clean Ru(0001), reaction Ru(tmm)(CO)3 → C7H5O3Ru* + H* (by C-H scission; Ru(tmm)(CO)3 = tricarbonyl(trimethylenemethane)ruthenium) at a full inhibitor layer of 3-hexyne (bound by hexyne → C6H9* + ½ H2; 3.2 per nm²), less one molecule per cell,, 1.57 nm² cell; r²SCAN+rVV10; Bader partial charge on the reacting Ru atom in the transition-state structure 0.10 e; Bader partial charge on the reacting C atom in the transition-state structure -0.34 e; Bader partial charge on the reacting H atom in the transition-state structure -0.04 e